{"formula": "added Nb atom in a-Cu50Zr50", "case": "starting positions at the largest voids, after relaxation, mean over sites", "xc": "PBEsol on r2SCAN geometries", "remark": "not checked against measurements; a learned potential made the glass; other atoms move most in some hops", "insertion energy at the transition state of the easiest hop, with respect to bulk Nb [eV]": 1.76}